Relaxed structures from a DFT study of Be on Ga's site at the Ga core of the 30° Shockley partial in GaSb (F-43m)

They can include metastable forms and reference structures, such as a clean host or a free molecule. Learned potentials proposed many of the starting structures, and made any amorphous part.

The defect in the dipole's cell (BeGa287Sb288, charge -1), relaxed in r2SCAN:
576
Lattice="23.1983 -21.2788 1.0439 21.9976 21.2788 -0.9209 0 0 17.3492" pbc="T T T"
Sb 13.517 10.179 -0.384
Ga 31.077 11.061 -0.303
Sb 18.604 6.638 -0.186
Sb 26.131 6.627 -0.153
Ga 21.111 7.515 -0.151
Ga 28.622 7.513 -0.214
Sb 21.085 10.171 -0.171
Sb 28.591 10.162 -0.221
Ga 16.039 11.055 -0.244
Ga 23.589 11.051 -0.165
Sb 16.068 13.722 -0.225
Ga 26.09 14.591 -0.163
Sb 23.714 3.086 -0.059
Ga 18.673 3.984 -0.104
Ga 26.203 3.974 -0.09
Sb 23.591 13.706 -0.134
Ga 18.588 14.601 -0.145
Sb 26.118 17.246 -0.086
Sb 18.651 17.261 -0.06
Ga 21.173 18.156 -0.03
Sb 21.357 -0.449 0.093
Ga 16.461 0.45 0.08
Ga 23.848 0.434 0.079
Sb 19.01 -3.985 0.237
Ga 21.504 -3.099 0.205
Sb 14.019 -0.484 0.175
Ga 14.039 -3.143 0.32
Ga 29.083 -3.093 0.279
Sb 31.695 -7.506 0.431
Sb 34.232 -3.882 0.435
Ga 11.61 -6.821 0.505
Ga 34.209 -6.568 0.541
Sb 11.627 -4.209 0.515
Sb 9.081 -7.586 0.645
Ga 6.607 -3.13 0.774
Ga 36.774 -3.043 0.885
Sb 6.642 -0.455 0.931
Ga 4.205 0.479 1.037
Sb 44.571 -0.457 1.177
Sb 36.918 -0.378 1.219
Ga 42.093 0.451 1.238
Sb 4.556 3.117 1.281
Ga 7.113 3.981 1.352
Sb 7.178 6.643 1.468
Ga 37.315 4.079 1.565
Sb 37.357 6.71 1.634
Be 34.861 0.73 1.744
Ga 9.716 7.496 1.69
Sb 12.365 3.039 1.844
Sb 34.876 3.12 1.779
Ga 32.37 7.553 1.811
Sb 32.348 10.195 1.837
Ga 12.253 11.093 1.759
Sb 14.809 6.632 1.873
Sb 29.889 6.645 1.945
Sb 17.309 10.178 1.938
Sb 10.362 -0.67 2.014
Ga 14.865 3.972 1.976
Ga 29.941 3.994 1.991
Sb 22.373 6.628 2.026
Ga 17.324 7.517 1.968
Ga 24.872 7.509 2.014
Sb 24.841 10.161 1.999
Ga 27.337 11.041 1.956
Ga 19.823 11.055 1.995
Sb 19.838 13.714 2.025
Sb 27.331 13.691 1.985
Ga 22.348 14.598 2.046
Sb 19.948 3.092 2.086
Sb 27.468 3.088 2.08
Ga 22.445 3.974 2.096
Sb 22.399 17.255 2.129
Ga 24.906 18.152 2.11
Sb 25.161 -0.452 2.237
Sb 32.783 -0.362 2.234
Ga 27.66 0.436 2.2
Ga 22.762 -17.263 2.329
Sb 17.617 -0.449 2.306
Ga 12.735 0.438 2.291
Ga 20.104 0.444 2.259
Sb 20.257 -18.163 2.359
Sb 22.833 -14.607 2.417
Ga 25.346 -13.722 2.43
Ga 22.838 -6.638 2.442
Sb 22.781 -3.985 2.379
Ga 17.757 -3.101 2.407
Ga 25.285 -3.105 2.385
Ga 17.855 -13.701 2.479
Sb 17.856 -11.054 2.514
Sb 25.374 -11.063 2.464
Ga 20.355 -10.172 2.467
Ga 27.891 -10.182 2.515
Sb 20.335 -7.52 2.457
Sb 27.892 -7.518 2.493
Ga 15.317 -6.659 2.542
Sb 15.276 -4.008 2.495
Sb 30.389 -3.959 2.482
Ga 32.899 -3.016 2.54
Ga 30.411 -6.626 2.576
Ga 10.336 -3.257 2.622
Sb 32.941 -11.102 2.681
Ga 12.85 -10.214 2.659
Sb 12.836 -7.574 2.697
Sb 35.472 -7.504 2.744
Ga 7.825 -6.713 2.828
Sb 7.842 -4.072 2.887
Ga 37.999 -6.649 2.973
Sb 38.048 -3.981 3.046
Ga 8.098 0.456 2.991
Ga 40.59 -3.117 3.155
Sb 3.041 -0.46 3.211
Ga 0.568 0.456 3.271
Sb 40.777 -0.449 3.368
Ga 38.305 0.495 3.364
Sb 8.424 3.07 3.506
Sb 38.524 3.144 3.698
Ga 36.12 7.561 3.831
Ga 10.993 3.878 3.939
Ga 33.615 4.078 3.913
Sb 10.992 6.57 3.89
Sb 33.62 6.71 3.971
Ga 13.51 7.498 4.016
Sb 13.517 10.178 3.954
Ga 31.092 11.058 4.023
Ga 28.629 7.523 4.118
Sb 28.598 10.172 4.113
Ga 16.035 11.065 4.093
Sb 16.055 13.736 4.113
Sb 16.155 3.09 4.187
Sb 31.179 3.125 4.175
Ga 18.667 3.973 4.236
Ga 26.205 3.976 4.241
Sb 18.598 6.63 4.153
Sb 26.139 6.629 4.179
Ga 21.106 7.511 4.186
Sb 21.085 10.169 4.165
Ga 23.59 11.052 4.171
Sb 23.603 13.709 4.2
Ga 18.578 14.604 4.193
Ga 26.106 14.596 4.171
Sb 26.156 17.254 4.246
Ga 31.369 0.48 4.313
Sb 23.718 3.087 4.272
Sb 18.632 17.265 4.278
Ga 21.152 18.156 4.308
Sb 21.403 -0.451 4.411
Sb 28.897 -0.455 4.407
Ga 16.298 0.446 4.446
Ga 23.888 0.437 4.389
Sb 23.989 -18.163 4.488
Ga 19.029 -17.259 4.548
Ga 26.512 -17.265 4.504
Ga 21.515 -3.103 4.538
Sb 19.081 -14.604 4.632
Sb 26.592 -14.609 4.6
Ga 21.584 -13.718 4.595
Sb 21.602 -11.062 4.631
Ga 24.11 -10.18 4.63
Sb 24.097 -7.524 4.618
Ga 19.079 -6.643 4.629
Ga 26.61 -6.648 4.647
Sb 19.023 -3.992 4.57
Sb 26.56 -3.99 4.574
Ga 29.074 -3.108 4.617
Sb 13.8 -0.481 4.565
Ga 29.118 -13.732 4.671
Sb 29.154 -11.068 4.695
Ga 16.606 -10.182 4.697
Sb 16.585 -7.534 4.694
Ga 14.014 -3.125 4.661
Sb 14.118 -11.086 4.79
Ga 31.68 -10.188 4.826
Sb 31.693 -7.511 4.771
Sb 34.226 -3.901 4.779
Ga 11.547 -6.646 4.851
Ga 34.213 -6.588 4.884
Sb 11.525 -3.979 4.867
Sb 9.074 -7.575 4.979
Ga 6.667 -3.143 5.102
Ga 36.776 -3.115 5.228
Sb 6.91 -0.479 5.208
Ga 4.409 0.452 5.328
Sb 44.473 -0.453 5.523
Sb 37.099 -0.452 5.568
Ga 41.987 0.457 5.587
Sb 4.584 3.108 5.607
Ga 7.127 3.975 5.672
Sb 7.188 6.639 5.794
Ga 37.364 4.084 5.915
Sb 37.362 6.718 5.988
Ga 9.723 7.494 6.022
Ga 34.843 0.711 6.086
Sb 34.853 3.302 6.127
Ga 12.254 11.09 6.098
Sb 12.327 3.023 6.198
Sb 14.799 6.618 6.216
Ga 32.362 7.554 6.164
Sb 32.346 10.195 6.174
Ga 14.846 3.951 6.322
Ga 29.919 4.006 6.34
Sb 29.879 6.653 6.285
Ga 17.316 7.51 6.304
Ga 24.875 7.506 6.348
Sb 17.308 10.173 6.269
Sb 24.84 10.158 6.335
Ga 27.336 11.036 6.294
Ga 19.822 11.052 6.329
Sb 27.326 13.684 6.328
Sb 19.954 3.091 6.42
Sb 27.451 3.089 6.42
Ga 22.451 3.973 6.431
Sb 22.376 6.626 6.36
Sb 19.842 13.712 6.353
Ga 22.352 14.599 6.375
Ga 24.914 18.159 6.431
Sb 22.407 17.256 6.451
Sb 17.649 -0.455 6.576
Sb 25.122 -0.457 6.582
Sb 32.58 -0.456 6.568
Ga 20.13 0.443 6.554
Ga 27.604 0.437 6.55
Sb 20.237 -18.163 6.702
Ga 22.749 -17.265 6.668
Sb 22.774 -3.988 6.72
Ga 17.76 -3.106 6.73
Ga 25.276 -3.109 6.723
Sb 22.822 -14.61 6.756
Ga 17.86 -13.696 6.821
Ga 25.335 -13.721 6.769
Sb 25.367 -11.065 6.802
Ga 20.356 -10.172 6.808
Sb 20.331 -7.52 6.801
Sb 27.882 -7.528 6.832
Ga 22.834 -6.641 6.782
Sb 15.28 -4.014 6.814
Sb 30.365 -3.981 6.828
Ga 12.58 0.428 6.789
Sb 17.856 -11.05 6.858
Ga 27.885 -10.189 6.855
Ga 15.323 -6.664 6.866
Ga 30.401 -6.646 6.917
Ga 32.894 -3.105 6.908
Sb 32.942 -11.105 7.019
Ga 12.849 -10.22 6.958
Sb 12.84 -7.581 6.96
Sb 35.471 -7.509 7.091
Ga 10.307 -3.252 7.146
Ga 7.819 -6.723 7.171
Ga 37.996 -6.647 7.325
Sb 7.819 -4.086 7.259
Sb 38.037 -3.977 7.422
Ga 40.581 -3.116 7.502
Sb 3.086 -0.451 7.463
Ga 0.606 0.458 7.535
Ga 7.933 0.479 7.495
Sb 10.291 -0.663 7.761
Sb 40.733 -0.447 7.754
Ga 38.245 0.497 7.873
Sb 8.386 3.088 7.86
Sb 38.507 3.148 8.075
Sb 10.984 6.574 8.232
Ga 36.107 7.584 8.183
Ga 10.972 3.887 8.29
Sb 33.612 6.714 8.325
Sb 13.518 10.176 8.292
Ga 33.597 4.075 8.361
Ga 13.505 7.498 8.355
Ga 16.039 11.056 8.428
Ga 31.078 11.058 8.355
Sb 16.069 13.723 8.446
Sb 16.176 3.086 8.521
Sb 31.155 3.13 8.513
Sb 18.605 6.637 8.487
Sb 26.13 6.625 8.519
Ga 21.113 7.514 8.522
Ga 28.62 7.514 8.466
Sb 21.085 10.17 8.501
Sb 28.591 10.162 8.453
Ga 23.59 11.049 8.508
Sb 23.591 13.706 8.538
Ga 18.59 14.6 8.524
Ga 26.091 14.59 8.509
Sb 23.711 3.085 8.614
Ga 18.676 3.982 8.57
Ga 26.199 3.973 8.588
Sb 26.118 17.245 8.585
Sb 18.654 17.259 8.605
Ga 21.175 18.157 8.637
Sb 28.847 -0.46 8.738
Ga 23.847 0.433 8.737
Ga 31.3 0.489 8.695
Sb 23.998 -18.163 8.814
Ga 26.521 -17.268 8.828
Sb 14.022 -0.485 8.849
Sb 21.356 -0.449 8.759
Ga 16.466 0.449 8.754
Ga 19.018 -17.261 8.895
Sb 26.596 -14.612 8.928
Ga 21.581 -13.722 8.936
Sb 19.009 -3.986 8.91
Sb 26.548 -3.996 8.912
Ga 21.503 -3.101 8.877
Sb 19.077 -14.606 8.976
Ga 29.124 -13.743 9.003
Sb 21.601 -11.066 8.97
Sb 29.155 -11.076 9.032
Ga 16.596 -10.177 9.038
Ga 24.109 -10.185 8.97
Sb 16.571 -7.529 9.035
Sb 24.094 -7.529 8.956
Ga 26.605 -6.652 8.986
Ga 19.066 -6.638 8.969
Ga 14.041 -3.143 8.994
Ga 29.056 -3.111 8.962
Sb 14.096 -11.051 9.131
Sb 31.69 -7.515 9.114
Sb 34.233 -3.903 9.148
Ga 31.68 -10.192 9.164
Ga 11.61 -6.822 9.178
Ga 34.21 -6.588 9.227
Sb 11.628 -4.211 9.188
Sb 9.082 -7.588 9.311
Ga 6.607 -3.132 9.446
Ga 36.775 -3.035 9.595
Sb 6.642 -0.457 9.6
Ga 4.205 0.478 9.702
Sb 44.576 -0.455 9.829
Ga 42.099 0.453 9.886
Sb 36.911 -0.379 10.027
Sb 4.557 3.116 9.953
Ga 7.113 3.981 10.026
Sb 7.178 6.642 10.142
Ga 37.309 4.072 10.286
Sb 37.353 6.707 10.327
Ga 9.716 7.495 10.365
Ga 12.256 11.089 10.436
Sb 12.366 3.037 10.518
Sb 34.828 3.231 10.512
Sb 14.811 6.63 10.548
Ga 32.345 7.592 10.498
Sb 32.337 10.223 10.511
Sb 29.88 6.647 10.627
Ga 17.326 7.516 10.641
Sb 17.311 10.177 10.609
Ga 27.338 11.043 10.632
Sb 10.362 -0.671 10.688
Ga 14.867 3.97 10.651
Ga 29.933 3.994 10.712
Sb 22.375 6.627 10.701
Ga 24.874 7.507 10.691
Sb 24.842 10.161 10.673
Ga 19.824 11.055 10.668
Sb 19.841 13.713 10.695
Sb 27.33 13.692 10.659
Ga 22.349 14.599 10.718
Sb 19.95 3.092 10.762
Sb 27.457 3.091 10.763
Ga 22.448 3.973 10.774
Sb 22.4 17.255 10.799
Ga 24.906 18.152 10.781
Sb 25.116 -0.457 10.917
Sb 32.508 -0.44 10.867
Ga 20.113 0.444 10.935
Ga 27.594 0.438 10.896
Sb 20.256 -18.164 11.034
Ga 22.76 -17.266 11
Sb 17.624 -0.448 10.981
Ga 12.737 0.438 10.965
Sb 22.83 -14.611 11.091
Ga 25.343 -13.728 11.104
Sb 25.367 -11.071 11.14
Ga 20.353 -10.174 11.143
Sb 20.33 -7.522 11.133
Ga 22.832 -6.642 11.118
Sb 22.771 -3.989 11.054
Ga 17.759 -3.1 11.081
Ga 25.272 -3.11 11.063
Ga 17.849 -13.7 11.162
Sb 17.854 -11.053 11.192
Ga 27.883 -10.194 11.19
Sb 27.876 -7.534 11.17
Ga 15.318 -6.656 11.217
Sb 15.278 -4.006 11.17
Sb 30.347 -3.988 11.167
Ga 32.852 -3.064 11.234
Ga 12.849 -10.209 11.337
Ga 30.391 -6.649 11.256
Ga 10.336 -3.258 11.295
Ga 34.802 0.715 11.338
Sb 32.942 -11.104 11.358
Sb 12.836 -7.57 11.371
Sb 35.48 -7.511 11.425
Ga 7.826 -6.716 11.499
Ga 38.009 -6.655 11.649
Sb 7.841 -4.074 11.56
Sb 38.069 -3.992 11.731
Ga 8.095 0.454 11.665
Ga 40.613 -3.124 11.829
Sb 3.045 -0.46 11.876
Ga 0.574 0.458 11.931
Sb 40.882 -0.466 12.041
Ga 38.42 0.411 12.114
Sb 8.424 3.069 12.18
Sb 38.538 3.095 12.385
Ga 36.11 7.572 12.518
Ga 10.994 3.876 12.613
Sb 10.993 6.568 12.565
Sb 13.519 10.175 12.63
Ga 33.622 4.181 12.674
Sb 33.591 6.787 12.66
Ga 13.511 7.495 12.691
Ga 31.087 11.068 12.706
Sb 18.599 6.631 12.827
Ga 28.628 7.525 12.803
Sb 21.086 10.17 12.84
Sb 28.596 10.175 12.792
Ga 16.038 11.059 12.767
Ga 23.591 11.053 12.846
Sb 16.063 13.726 12.788
Ga 26.105 14.598 12.846
Sb 16.157 3.09 12.862
Sb 31.21 3.098 12.851
Ga 18.668 3.974 12.912
Ga 26.204 3.975 12.929
Sb 26.139 6.629 12.859
Ga 21.108 7.512 12.862
Sb 23.602 13.711 12.875
Ga 18.585 14.597 12.868
Sb 26.153 17.257 12.921
Ga 31.281 0.42 13.048
Sb 23.717 3.088 12.954
Sb 18.644 17.255 12.955
Ga 21.16 18.153 12.983
Sb 28.815 -0.454 13.099
Sb 21.401 -0.449 13.097
Ga 16.301 0.447 13.12
Ga 23.885 0.439 13.087
Sb 23.991 -18.162 13.16
Ga 19.02 -17.263 13.223
Ga 26.514 -17.266 13.176
Sb 19.023 -3.99 13.247
Ga 21.514 -3.101 13.217
Sb 13.802 -0.479 13.239
Sb 19.084 -14.608 13.307
Sb 26.593 -14.61 13.274
Ga 21.585 -13.72 13.27
Ga 29.119 -13.731 13.346
Sb 21.6 -11.064 13.307
Ga 24.108 -10.183 13.306
Sb 24.091 -7.528 13.294
Ga 26.601 -6.652 13.324
Ga 19.08 -6.64 13.305
Sb 26.545 -3.997 13.252
Ga 14.015 -3.123 13.336
Ga 29.049 -3.102 13.301
Sb 29.157 -11.067 13.37
Ga 16.608 -10.174 13.374
Sb 16.586 -7.529 13.37
Sb 31.699 -7.507 13.445
Sb 14.12 -11.076 13.468
Ga 31.683 -10.184 13.5
Ga 11.546 -6.642 13.526
Sb 11.524 -3.976 13.541
Sb 34.249 -3.881 13.453
Ga 34.218 -6.568 13.552
Sb 9.071 -7.567 13.657
Ga 6.666 -3.146 13.777
Ga 36.819 -3.082 13.903
Sb 6.904 -0.481 13.882
Ga 34.906 0.706 13.862
Ga 4.403 0.452 14.003
Sb 44.518 -0.458 14.2
Sb 37.204 -0.458 14.3
Ga 42.051 0.456 14.263
Sb 4.582 3.108 14.283
Ga 7.127 3.974 14.346
Sb 7.189 6.64 14.469
Ga 37.348 4.072 14.573
Sb 37.368 6.708 14.656
Ga 9.723 7.495 14.696
Sb 34.881 3.209 14.753
Ga 12.255 11.096 14.77
Sb 12.328 3.022 14.871
Sb 14.799 6.617 14.891
Ga 32.35 7.583 14.861
Sb 17.308 10.172 14.946
Sb 32.34 10.217 14.864
Ga 14.846 3.951 14.997
Ga 29.944 3.989 15
Sb 22.376 6.628 15.037
Sb 29.882 6.644 14.963
Ga 17.317 7.509 14.98
Ga 24.874 7.508 15.026
Sb 24.839 10.16 15.011
Ga 27.335 11.039 14.972
Ga 19.823 11.052 15.006
Sb 19.843 13.711 15.033
Sb 27.324 13.687 15.005
Sb 32.767 -0.366 15.139
Sb 19.953 3.093 15.098
Sb 27.466 3.09 15.102
Ga 22.449 3.975 15.11
Ga 22.352 14.599 15.052
Sb 22.407 17.256 15.132
Ga 24.914 18.16 15.109
Ga 20.128 0.444 15.238
Ga 22.754 -17.262 15.341
Sb 17.648 -0.454 15.255
Sb 25.127 -0.453 15.285
Ga 27.613 0.439 15.272
Sb 20.248 -18.161 15.372
Sb 22.829 -14.606 15.43
Ga 25.34 -13.717 15.443
Sb 22.775 -3.986 15.398
Ga 17.76 -3.105 15.407
Ga 25.276 -3.106 15.405
Ga 17.859 -13.695 15.491
Sb 25.371 -11.06 15.476
Sb 17.859 -11.049 15.531
Ga 20.357 -10.169 15.483
Ga 27.89 -10.181 15.529
Sb 20.332 -7.518 15.477
Sb 27.891 -7.519 15.504
Ga 15.324 -6.66 15.543
Ga 22.834 -6.639 15.46
Sb 15.281 -4.011 15.49
Sb 30.385 -3.957 15.49
Ga 32.896 -3.009 15.54
Ga 12.578 0.427 15.462
Ga 12.848 -10.211 15.634
Sb 12.839 -7.575 15.635
Ga 30.409 -6.623 15.585
Sb 32.944 -11.103 15.693
Sb 35.474 -7.502 15.76
Ga 10.306 -3.252 15.82
Ga 7.818 -6.722 15.852
Sb 7.817 -4.084 15.937
Ga 38.004 -6.655 15.997
Sb 38.056 -3.993 16.087
Sb 3.089 -0.45 16.148
Ga 40.595 -3.121 16.176
Ga 0.61 0.458 16.228
Ga 7.929 0.478 16.17
Sb 10.289 -0.663 16.435
Sb 40.813 -0.458 16.424
Ga 38.354 0.482 16.517
Sb 8.386 3.087 16.535
Sb 38.53 3.141 16.724
Ga 36.112 7.588 16.839
Sb 10.983 6.575 16.906
Ga 10.973 3.887 16.962
Ga 33.656 4.035 16.98
Sb 33.633 6.683 16.98
Ga 13.505 7.5 17.028
Sb 16.174 3.086 17.196
Sb 31.2 3.119 17.173
Ga 31.488 0.478 17.346
Sb 28.977 -0.439 17.411
Sb 23.999 -18.161 17.491
Ga 26.522 -17.266 17.505
Ga 19.027 -17.256 17.563
Sb 19.086 -14.602 17.644
Sb 26.597 -14.609 17.603
Ga 21.587 -13.716 17.609
Sb 21.608 -11.061 17.644
Ga 24.115 -10.177 17.645
Sb 24.105 -7.52 17.631
Ga 19.067 -6.637 17.644
Sb 26.57 -3.981 17.586
Ga 29.126 -13.739 17.677
Sb 29.158 -11.071 17.705
Ga 16.598 -10.176 17.71
Sb 16.572 -7.528 17.71
Ga 26.617 -6.639 17.659
Sb 14.098 -11.048 17.801
Ga 31.681 -10.185 17.836
